Computed values

* diamond cubic Si (Fd-3m), interstitial C atom complexed with a substitutional Sn impurity, charge -1, spin 1/2, about Cs symmetry, nucleus: Si with 1 C at 1.76 Å and 2 Si at 2.29 Å, with the most spin: PBEsol on HSE06 geometries (remark: probably depends on the cell's size) Voronoi spin population of the atom 0.207 electrons
* monoclinic HfO2, O-site S, charge -1, spin 1/2, on the O site with 3 Hf at a mean 2.08 Å, about C1 symmetry, nucleus: Hf with 7 O at 2.05 to 2.24 Å, 3.49 Å from the atom with the most spin: r²SCAN on HSE06 geometries Voronoi spin population of the atom 0.016 electrons
* beta-Si3N4, Si-site Fe, charge -1, spin 5/2, about Cs symmetry, nucleus: Si with 4 N at 1.68 to 1.75 Å, 3.05 Å from the atom with the most spin, mean of 2 alike: hybrid DFT (HSE06) Voronoi spin population of the atom 0.014 electrons, s-orbital spin population in the atom's PAW sphere 0.002 electrons, p contribution to the site's PAW-sphere spin magnetisation 0.004 electrons, integrated d spin density inside the atomic PAW sphere 0.005 electrons
* zinc-blende SiGe (F-43m), vacancy of Si next to interstitial H, an ordered alloy, charge -2, spin 1/2, about Cs symmetry, nucleus: Si with 4 Ge at 2.40 to 2.43 Å, 4.47 Å from the atom with the most spin, mean of 2 alike: hybrid DFT (HSE06) Voronoi spin population of the atom 0.010 electrons, s-orbital spin population in the atom's PAW sphere 0.001 electrons, p contribution to the site's PAW-sphere spin magnetisation 0.004 electrons